First-principles data

[r²SCAN] orthorhombic Mg₂Pt₂Ga (space group Immm, No. 71), (103)-oriented surface: WF = 4.11 eV
[r²SCAN] orthorhombic Rb₂SnAs₂ (space group Ibam, No. 72), (010)-oriented surface: r2SCAN energy change on adsorption of CO₂ without dissociation = -0.70 eV
[PBEsol] orthorhombic Ga₂AlN₃ (space group Imm2, No. 44): shear modulus G = 110 GPa, E = 276 GPa
[r2SCANh] cubic ordered In₀.₇₅Al₀.₂₅P (space group P4̄3m, No. 215): ΔHf = -0.49 eV per atom
[the study of doping limits (r2SCAN, against HSE06's band edges)] Cu2O (space group Pn-3m): n-type pinning energy below the CBM = 0.51 eV, lowest Fermi level attainable by p-type doping, referenced to the VBM = -0.85 eV
[HSE06+D3] In3GaSb4 (space group P-43m): volume = 31.9 Å3/atom
[r²SCAN] L12 Ni₃Al, (111)-oriented surface: r2SCAN energy change on adsorption of H₂O without dissociation = -0.32 eV
[r²SCAN] trigonal MgSiTeO₆ (space group P3̄1c, No. 163): self-trapping energy EST for electrons = 0.71 eV, self-trapped electron level depth = 2.24 eV, self-trapping energy of a metal- or metalloid-centered electron polaron = 0.71 eV
[r2SCANh] triclinic SiTe₈Se₇O₃₂ (space group P1, No. 1): ΔHf = -0.96 eV per atom
[r²SCAN] monoclinic Co₃Ir₅ (space group C2/c, No. 15), dilute Pt solute: enthalpy of solution of Pt = -0.10 eV, heat of solution of platinum at its solubility limit = 0.37 eV, volume change per Pt solute atom = 1.1 Å³
[r2SCAN0] Sn8Ge7WF48 (space group Fmmm): crystallographic density Dx = 3.63 g/cm³, formation energy with respect to competing phases = 48 meV/atom
[r²SCAN] triclinic Y₃₆Mo₅SeO₇₂ (space group P1̄, No. 2): net spin moment = 0.00 μB per atom